DFT results

At the r2SCAN+rVV10 level, RhTl (space group Pm-3m) shows an atomic volume of 18 Å³/atom.

At the r2SCAN+U level, Ba2SrFe2TiO8 (space group P4/mmm) shows a shear modulus G of 84 GPa and a Young's modulus of 211 GPa.

According to r2SCAN, BaZr6Nb2Sb4S24 (space group P-31m) (remark: with spin-orbit coupling) has a signed distance to the hull of all other phases (positive above) of 51 meV per atom.

According to r2SCAN, Mo2GeCAs (space group R3m) has a total magnetic moment per atom of 0.0 Bohr magnetons per atom.